Calculated properties

compound  space group  case  method  average Bader charge of 3 As atoms 2.1 Å from the defect center [e]  average Bader charge of 3 Ga atoms 3.2 Å from the defect center [e]  Bader charge of one As atom 3.4 Å from the defect center [e]  average Bader charge of 3 As atoms 3.8 Å from the defect center [e]  average Bader charge of 4 Ga atoms 4.1 Å from the defect center [e]  average Bader charge of 3 Ga atoms 4.9 Å from the defect center [e]
zinc-blende GaAs  F-43m  B on Ga's site next to interstitial H, charge -1  DFT-r2SCAN  -0.54  0.67  -0.58  -0.67  0.67  0.64